Q: What does RPBE give for O6PbSrTi2 in Fm-3m, #225?
A: The calculated band gap is 1.89 eV.
In the lab, Pb0.5Sr0.5TiO3 (alloy) shows an optical gap of 3.55 eV (film).

Q: What does PBEsol give for the (001) surface of Na2CdSnS4 in I-42m (13.1 Å film)?
A: The mean distance to the nearest neighbour is 2.555 Å, the distance between the film's outermost nuclei is 12.74 Å and the shortest distance between two atoms is 2.390 Å.

Q: What does optB88-vdW give for a neutral Mo-site vacancy (site 3 of 3) in Mo3S2Se6W in Cm, #8 (pure-element reservoirs, 24-atom supercell) (remark: doubtful: it includes the strain energy of another functional's geometry)?
A: The formation energy is 4.70 eV.

Task: estimate the PBE+D3(BJ) result for ReS2Se2W in Pm, #6.
Answer: mean distance from Se to its 3 nearest neighbours 2.537 Å

Q: What does PBEsol give for Hf on the Zr site in Mo2Zr in I4_1/amd, #141 (-0.8% (001) epitaxial strain, dopant fraction 1/8)?
A: The density of states within about 0.4 eV of the Fermi level is 0.617 states/eV per atom.

Task: estimate the HSE06 result for Ag4BrCl3 in Pm-3m.
Answer: calculated band gap 2.14 eV

Task: estimate the PBEsol result for the (11-20) surface of HgMgSe2 in R3m, #160 (slab thickness = 4.3 Å).
Answer: surface energy 0.29 J/m2

Q: What does PBE+D3(BJ) give for As on the Se site (next to 3 Ti) in PtSe4Ti in P-3m1, #164 (6.25% As substitution)?
A: The density of states within about 0.4 eV of the Fermi level is 0.271 states/eV per atom.